Calculated properties

At the HSE06 hybrid DFT level, cubic As4 Ga1 Ge3 (space group No. 212) shows a calculated band gap of 1.28 eV.

According to r²SCAN+rVV10, trigonal Al2 Mg2 Se5 (space group No. 164) (element: Se) has a surface selenium vacancy formation energy of 4.37 eV.

According to r²SCAN+rVV10, trigonal Ga1 In5 K1 Pt3 (space group No. 164) has a formation energy of -0.50 eV/atom.

At the r2SCAN meta-GGA level, the (10-10) surface of La7Rh6 (space group P63/m) shows an electron work function of 2.75 eV.

According to r²SCAN+rVV10, orthorhombic In5 Rh5 Zn2 (space group No. 31) has a mass per unit volume of 10.46 g/cc, a decomposition energy ΔEd (compound minus competing phases) of 83 meV per atom, a cohesive energy of 4.19 eV/atom and an electronic density of states at the Fermi level N(EF) of 0.36 per eV per atom.

According to r2SCAN meta-GGA, the (131) surface of TiNiB2 (space group Cmcm) (no spin) has an electron work function of 4.75 eV.

According to HSE06 hybrid DFT, Sc2VO5 (space group Cmcm) has a largest atomic magnetic moment of 0.77 Bohr magnetons, a magnetisation μ0M of 0.00 T and a ferromagnetic stabilization energy relative to the lowest competing magnetic order of -6 meV per magnetic atom.

At the r2SCAN meta-GGA level, V6CN (space group Pm) shows an atomic volume of 11.4 Å^3/atom.